Simulation summary

Calculations on Tc$_{\mathrm{Ge}}$ in rutile GeO$_{2}$ [P4$_{2}$/mnm] (charge +1, spin 1, about C2h symmetry, nucleus: Ge with 6 O at 1.85 to 1.91 Å, 2.93 Å from the atom with the most spin, mean of 2 alike) with r²SCAN on HSE06 geometries (remark: the ground state is unsure) yield an e²qQ/h of ⁷³Ge of 14.4 MHz and a Voronoi atomic spin population ρ of 0.015 electrons.